r2SCAN-D4//ωB97X-D3(BJ) gives the removal of NH₂ from gaseous TaO(NH₂)₂ to leave TaO(NH₂) (remark: not checked against measurements) a bond strength (BDE, 0 K) of 4.64 eV.
B2GP-PLYP-D3(BJ)//ωB97X-D3(BJ) gives Al(CF₃)(g) dissociating to Al(g) and CF₃(g) (remark: not checked against measurements) a bond strength (BDE, 0 K) of 3.00 eV.
ωB97M-V//ωB97X-D3(BJ) gives ScCl₃(C₂H₄) → ScCl₂(C₂H₄) + Cl (gas phase) (remark: not checked against measurements) a bond strength (BDE, 0 K) of 4.51 eV.
PBE0-D3(BJ)//ωB97X-D3(BJ) gives the gas-phase dissociation C4H2 → C2H + C2H (parent molecule: butadiyne) (remark: not checked against measurements) a bond strength (BDE, 0 K) of 7.20 eV.
ωB97M-V//ωB97X-D3(BJ) gives the gas-phase dissociation HfCl2(OtBu) → HfCl2 + OtBu (remark: not checked against measurements) a bond strength (BDE, 0 K) of 5.25 eV.
r2SCAN-D4//ωB97X-D3(BJ) gives the gas-phase dissociation NC4H8 → C4H7N (SMILES C1=NCCC1) + H (parent molecule: the neutral radical of the pyrrolidino ligand) (remark: not checked against measurements) a bond strength (BDE, 0 K) of 1.46 eV.
r2SCAN-D4//ωB97X-D3(BJ) predicts that the gas-phase dissociation Zr(NCO)(OMe)3 → Zr(NCO)(OMe)2 + OCH3 (remark: not checked against measurements) has a bond strength (BDE, 0 K) of 4.69 eV.
CCSD(T)//ωB97X-D3(BJ) gives the gas-phase dissociation SiEtF3 → SiEtF2 + F (remark: not checked against measurements) a bond strength (BDE, 0 K) of 7.10 eV.